formula & symmetry & case & theory & remark & result \\
\hline
a single Al adatom on bare anatase TiO2(101) & - & - & HSE06+D3(BJ)//r2SCAN+rVV10 & the same calculation in r2SCAN+rVV10 missed its lab check on metal adatoms; the adatom is metastable, as it's lower once it enters or rearranges the surface; it lies within the top layers, so is no ordinary adatom; the program warned about an electronic state & E$_b$ of the adatom relative to the free atom (negative = bound) -3.748 eV \\
amorphous SiO2 with 2.1 OSiMe3 and 2.1 OH per nm² & - & etch step (*O)3Si(OH) + HF(g) + H2O(g) → (*O)2SiF(OH) + *OH + H2O(g) (HF breaking the Si-O back bond, with H2O as the proton's relay), at the Si that starts bonded to O at 1.60, O at 1.61, O at 1.62 and O at 1.65 Å, whose 1.61 Å bond breaks, 1.45 nm² cell & HSE06-D3(BJ)//r2SCAN+rVV10 with a CCSD(T) cluster correction & not checked against measurements; a better way to the gas may need less; one patch of a glass that a learned potential made; one site of one small amorphous model; the product is barely a minimum & desorption energy E$_{des}$ of the volatile product 0.37 eV \\
(110)-oriented RuO$_2$ with a clean surface & - & etch step *OH + *OH → *O + H2O(g) (H2O forming from OH and a neighbouring OH; once the site has reacted with 2 HBr), lateral cell area of 1.18 nm² & RPBE//r2SCAN+rVV10 & not checked against measurements; a better way to the gas may need less; its electronic state is in doubt; r2SCAN+rVV10's magnetism here may be an artefact & ΔE$_{des}$ of the gaseous product 1.10 eV \\
4H-SiC & P63mc & vanadium (V, which isn't a vacancy) on Si's site next to interstitial C, 4H polytype, charge +3, on the Si site with 4 C at 1.88 to 1.89 Å, atom: Si with 4 C at 1.83 to 2.31 Å and 1 V at 2.55 Å, 2.6 Å from the defect & PBEsol ΔSCF on r2SCAN geometries & such values missed their lab check; the frozen core may make Si's shifts 10 to 20% too large & Si 2p BE shift referenced to the same crystallographic site in the pristine host 1.80 eV; Si 2p core-level shift with respect to the site-averaged pristine bulk value 1.82 eV \\
subsurface interstitial H under the Si/Ti-terminated TiSi(210) surface & - & axes b < c < a, 1.0 H atoms/nm², most stable site 2.15 to 4.3 Å deep & RPBE on rescaled rev-vdW-DF2 geometries & the same calculation in rev-vdW-DF2 missed its lab check on pure metals & H solution energy relative to half a gas-phase H$_2$ molecule (negative if exothermic) 0.28 eV; energy relative to the H adatom 0.36 eV \\
MgO & - & carbon incorporated on the oxygen sublattice (C$_{\mathrm{O}}$), total spin moment of 2 μB in the +2 charge state and 3 μB in the +1 charge state & hybrid DFT (HSE06) & one charge is never the lowest (negative U); one vibration describes it poorly; such values missed their lab check & 1D effective phonon energy ħΩ, charge +2, +2/+1 CCD 122 meV; 1D effective phonon energy ħΩ, charge +1, +2/+1 CCD 48 meV \\
bare β-Ga2O3(010) & - & C atom (bonded to 2 O and C, and to O of the surface) of intact adsorbed acetic acid, coverage 0.73 per nm² & HSE06 ΔSCF on r2SCAN+rVV10 geometries & not checked against measurements; the surface is metastable, as it has a lower form; at best metastable, as a reacted form is lower; a bond of the surface opens & C 1s CLS vs. the C site with 2 O and one C as bonded neighbors in gas-phase AcOH -0.60 eV \\
m-HfO$_2$ & - & niobium–scandium complex (Nb$_{\mathrm{Hf}}$–Sc$_{\mathrm{Hf}}$), charge -1, spin 1/2, about C1 symmetry, nucleus: O with 1 Nb at 1.96 Å, 1 Hf at 2.10 Å and 1 Sc at 2.10 Å, 1.96 Å from the atom with the most spin & hybrid DFT (HSE06) & - & ¹⁷O principal hyperfine coupling constant (smallest in magnitude) -5.30 MHz; intermediate-magnitude principal value of the ¹⁷O hyperfine tensor 6.48 MHz; ¹⁷O A-tensor eigenvalue of largest magnitude 11.0 MHz; core spin-polarisation contribution to A$_{iso}$(¹⁷O) 0.46 MHz \\
amorphous In-Ga-Zn oxide (In:Ga:Zn = 1:3:6) & - & O atom (bonded to 1 In and 2 Ga; 2.00 Å from the defect) at interstitial H (charge +1; as a hydroxyl; nearest metals Zn at 2.3 Å, Ga at 2.5 Å, Ga at 2.6 Å, Zn at 2.7 Å and Ga at 3.1 Å) & DFT (r2SCAN) & such values missed their lab check; a learned potential made the glass & ¹⁷O quadrupolar coupling constant C_Q 4.05 MHz; η (EFG) 0.45 \\
amorphous In-Ga oxide (In:Ga = 1:5) & - & O atom (bonded to 1 In and 3 Ga at 1.85 to 2.29 Å), defect-free, quenched sample 8 & HSE06 on r2SCAN geometries & such values missed their lab check; a learned potential made the glass; the sign means little, as η is near 1 & ¹⁷O quadrupolar coupling constant C_Q 3.25 MHz \\
an isolated pair of neutral Lu and Hg atoms & - & lowest electronic state found, spin-unrestricted & scalar-relativistic r2SCAN & - & expectation value of the S² operator with the atoms 2.8 Å apart 0.90 \\
a single Ta adatom on monolayer MoSe2 & - & - & DFT-PBEsol & the same calculation in r2SCAN+rVV10 missed its lab check on barriers; a closer site of lower spin may have been missed; the adatom is metastable, as it's lower once it enters or rearranges the surface; it may sink or react before it hops & lowest-barrier direction's hop activation energy 0.792 eV \\
Nb & Im-3m, no. 229 & boron interstitial (B$_{\mathrm{i}}$), most favorable position, B 6-fold coordinated by Nb & DFT (r2SCAN) & - & ħω_min of the three B normal modes (frozen host) 64 meV; second-lowest of the three local vibrational mode energies of B (host atoms fixed) 64 meV; ħω_max of the three B modes (fixed host) 92 meV \\
bare θ-TaN(0001), ending in Ta & - & Mo atom (in Cl2Mo; bonded to 2 Cl, and to 3 Ta of the surface) of reacted MoCl5 (split into Cl2Mo (on Ta) and 3 × Cl (on Ta)), adsorption density 1.12 nm⁻² & RPBE ΔSCF on r2SCAN+rVV10 geometries & not checked against measurements; the surface is metastable, as it has a lower form; other products may be lower; less sure for a transition metal in a compound & Mo 3d5/2 core-level shift vs. Mo bonded to 6 C in gaseous molybdenum hexacarbonyl (adsorbate-free surface work function added) -2.53 eV \\
bare hexagonal La$_2$O$_3$(0001) & - & ordered monolayer of the thiol C8H18S (R-SH → RS* + H*, R = octyl, H* on a surface anion), packing density 3.74 molecules/nm², 2 per supercell & optB88-vdW on rev-vdW-DF2 geometries & this kind of calculation missed its lab check; such changes were mostly too negative; includes a rearrangement of the surface & ΔWF upon coating (vacuum-level offset, band bending not included) -0.41 eV \\
gaseous W(CO)4(OH2) & - & name: aquatetracarbonyltungsten & binary-encounter-Bethe (BEB) theory on G0W0 levels//ωB97X-D3(BJ) & not checked against measurements & total electron ionization cross section at 50 eV 20.4 Å²; total electron ionization cross section at 70 eV 22.0 Å²; total electron ionization cross section at 100 eV 21.8 Å²; total electron ionization cross section at 200 eV 18.0 Å²; total electron ionization cross section at 500 eV 11.0 Å²; total electron ionization cross section at 1000 eV 6.76 Å² \\
CoSi2 & Fm-3m & free-standing 1.94 nm diameter [110] nanowire, 89 atoms per repeat, as Co30Si59 & DFT (r2SCAN) & this method missed its lab check on elements' work functions & Φ 4.73 eV \\
amorphous In-Zn oxide (In:Zn = 5:1) & - & O atom (bonded to 3 In; 3.00 Å from the defect) at an O vacancy holding one H (charge -1; as H on metal; the missing O was bonded to 3 In; nearest metals In at 1.8 Å, In at 2.1 Å, In at 2.4 Å, In at 3.4 Å and In at 3.6 Å) & DFT (r2SCAN) & such values missed their lab check; a learned potential made the glass; it may ionize in a larger cell; metals trap two of the electrons, and in HSE06 such forms are almost never as stable as charge +1 & ¹⁷O quadrupolar coupling constant C_Q 4.86 MHz; η (EFG) 0.64 \\
antipolar orthorhombic (Pbca) HfO2 with Gd on 6.25% of the cation sites and compensating vacancies on 1.56% of the O sites & - & clamped to the polar phase's (111) plane at 0% biaxial strain, in its own lowest orientation, one quasi-random Hf30Gd2O63 cell & DFT-PBEsol & not checked against measurements & total energy relative to the ferroelectric orthorhombic (Pca2_1) film -11.3 meV per formula unit \\
hydroxylated α-Al$_2$O$_3$ (0001) slab with 15.3 bridging OH per square nanometre & - & recoil ejection of H from the surface, H recoil perpendicular to and away from the surface, outermost site, 1 H–O surface bond, cell area 1.37 nm², 0 K & RPBE on r2SCAN geometries & not checked against measurements & neutral H removal energy at frozen geometry 4.78 eV \\
cuprite Cu$_2$O & - & zinc incorporated on the copper sublattice (Zn$_{\mathrm{Cu}}$), charge -1, atom: Zn with 2 O at 1.98 Å and 1 Cu at 2.48 Å, part of the defect & r2SCAN ΔSCF & such values missed their lab check, which had only other elements & initial-state contribution to the Zn 2p core-level shift relative to substitutional Zn on the Cu site in charge state +1 -2.13 eV \\
CHCCHCCHC on Rh(100) & - & - & rev-vdW-DF2 & - & Bader charge on the adsorbate (net) -0.88 e; adsorption-induced work function shift Δφ for a surface area of 1.16 nm² per adsorbate -0.57 eV; highest harmonic vibrational frequency of the adsorbate 3006 cm-1 \\
AsGa & - & titanium incorporated on the gallium sublattice (Ti$_{\mathrm{Ga}}$), net charge: -1, number of unpaired electrons: 2 & DFT-PBEsol & from a small supercell, whose images affect the defect strongly & Ti–As distance to the 4 nearest As neighbors 2.48 Å \\
Ge(100)(2×1) with 0.5 ML OH and 0.5 ML H paired on each dimer, with OH confined to one side of the row & - & Zr atom (in Cl3Zr; bonded to 3 Cl, and to 2 O of the surface) of the adsorbed product of the step O-H* + ZrCl4 → O-ZrCl3* + HCl, adsorption density 0.78 nm⁻² & r2SCAN ΔSCF on r2SCAN+rVV10 geometries & not checked against measurements; the product may have lower forms; less sure for a transition metal in a compound & Zr 3d5/2 binding-energy shift excluding final-state relaxation, relative to Zr coordinated to 4 Cl in gaseous ZrCl$_4$ -1.24 eV \\
reaction of Si(NH$_2$)$_2$(OSiH$_3$)(NHSiH$_3$) with H$_2$O$_2$ in water to give SiH$_3$(NH$_2$) and Si(NH$_2$)$_2$(OOH)(OSiH$_3$) & - & non-ionized species at 1 mol·L⁻¹ in pure water, solvent not modeled explicitly & PBE0-D3(BJ)/SMD//B3LYP-D4 & checked against only a few measurements & reaction Gibbs energy Δ$_r$G at 25 °C -14.1 kJ/mol \\
InSb & - & cobalt interstitial (Co$_{\mathrm{i}}$) & DD-RSH-CAM & a lower state may be missing; a further charge may be stable; this method missed its lab check & lowest stable charge state q 0.00 e \\
C interstitial near the nitrided SiO$_2$/4H-SiC interface on the polar faces & - & 1.2 Å into the amorphous SiO2 from interface 1, the Si face, (0001), of 4H-SiC against nitrided SiO2, bonded to 1 C + 1 H at charge +2, bonded to 1 C + 1 H + 2 Si at charge -2 & hybrid DFT (HSE06) & one site in one model; the defect moves or rebonds away from this site & total spin magnetisation in charge state +1 1 Bohr magnetons; distance from the C atom to its nearest bonded neighbor, H, in the +1 charge state 1.088 Å; IAO-based partial atomic charge on C at total charge +1 -0.41 e; largest atomic Hirshfeld spin population, on C, charge state +1 0.65 Bohr magnetons \\
coherent, periodic (110) multilayer of perovskite-phase SrTiO$_3$ and SrHfO$_3$ & - & 2/2 layers, relaxed at zero stress, Pc, referred to pseudocubic axes, a ≤ b, uniform domain at 0 K, clamped & DFT (LDA) & the same calculation in r2SCAN+rVV10 missed its lab check; the cell is polar, so this may be a frozen ferroelectric's response; omits the quantum motion that keeps real SrTiO3 non-polar & mean zero-frequency dielectric permittivity ε(0) 48.6; zero-frequency relative permittivity along the layer normal 61.1; static dielectric constant ε$_0$ in the a direction 56.9; static dielectric constant along b 56.9; c-axis static dielectric constant 32.2 \\
O vacancy near the interface of monoclinic HfO$_2$(001) on amorphous SiO$_2$ & - & 5.9 Å into the monoclinic HfO2 from interface 2, total charge +1, reaction: H in the O vacancy → the vacancy + H on a nearby anion & DFT (r2SCAN) & one path at one site in one model; not checked against measurements & E$_a$,fwd 3.35 eV \\
the gas-phase ligand exchange SnCl2 + BBr3 → SnBrCl + BBr2Cl & - & - & CCSD(T)//ωB97X-D3(BJ) & not checked against measurements; its basis overbinds saddles with such heavy atoms, so the barrier is probably too low & ΔH$_{TS}$ (298 K, singlet, step 2 of 2, vs. separated reactants) -29.6 kJ/mol \\
wurtzite-structure AlN with 33.3% of its cation sites occupied by Y & - & (0001)-oriented film at -3% epitaxial strain, biaxial, one Al$_{32}$Y$_{16}$N$_{48}$ special quasirandom structure, uniform switching through the hexagonal layered (h-BN-type) phase & r2SCAN+rVV10 & this method missed its lab check; real films switch at far lower fields & intrinsic switching field from the maximum slope of the energy path, forward 46.9 MV/cm; intrinsic switching field from the maximum slope of the energy path, backward 48.9 MV/cm \\
mixed OH/H termination of Si$_{0.5}$Ge$_{0.5}$(100), with OH on the dimer Si and H on the dimer Ge, on alternate sides of the row & - & etch step (*GeH)(*Si)2Si(OH) + H2O(g) → (*Si)2Si(OH)2 + *GeH2 (H2O breaking the Si-Ge dimer bond), Si site with starting neighbours O 1.66 Å, Si 2.35 Å, Si 2.37 Å, Ge 2.47 Å, cell area 1.22 nm² & ωB97M-V//r2SCAN+rVV10 & not checked against measurements; one random arrangement of the alloy & initial-state adsorption energy E$_{ads}$ (negative values indicate binding) -0.61 eV; reaction energy referenced to the separated reactants -1.13 eV \\